Computed values

* TaNbCN (space group P-6, hexagonal), +2% [0001] uniaxial strain: PET-OMat-S (machine-learned potential) volume per atom 12 Å3/atom